TaVPt2 (space group No. 123) by LDA (remark: doubtful: it includes the strain energy of another functional's geometry) → VPt–TaPt mixing energy (P4/mmm endmembers as reference) -7.426 meV/atom